Calculated properties

SOGGA predicts that barium calcium iron selenide (Ba2CaFeSe6) (No. 12) has a magnetic moment per atom of 0.38 μ_B/atom.
WC gives palladium platinum nickel boride (PdPtNi6B4) (No. 38) an electronic DOS in a window of about ±0.4 eV centered on the Fermi energy of 0.614 states/eV per atom.